Simulation summary

amorphous InGaZnO4 generated with a cooling rate of 3 K/ps, Ga atom (bonded to 5 O; 3.92 Å from the defect) (the lower in coupling of 2 such) at interstitial H (charge -1; as H on metal; nearest metals Ga at 1.7 Å, Zn at 1.9 Å, Ga at 2.4 Å, Ga at 2.6 Å and Ga at 3.2 Å) | LAK on r2SCAN geometries (remark: such values missed their lab check; a learned potential made the glass; usually not the lowest form at this charge) | ⁷¹Ga quadrupole coupling constant (C_Q): -22.6 MHz